Formula, System, Theory, Remark, Reverse barrier referenced to the products adsorbed separately [eV]
Mo(N(CH3)2)4* → Mo(CH3NCH2)(N(CH3)2)3* + H* on C-precovered Mo(110) (9.1 C/nm²), slab cell with a surface area of 1.75 nm², optB88-vdW//rev-vdW-DF2, the same calculation in rev-vdW-DF2 missed its lab check on clean surfaces' barriers; the surface itself rearranges; the layer rearranges into a lower form than its reference; the layer has a lower arrangement that the search missed; counts from the reactant's rearranged layer; may include a further rebuilding of the surface, 1.61